DFT results

- LN-type zinc tin trioxide, wavelength: 800: crystal optics for second-harmonic generation (r2SCAN's bands, shifted to HSE06's gap) Δn(800 nm) 0.035, shortest phase-matching SHG output wavelength 600 nm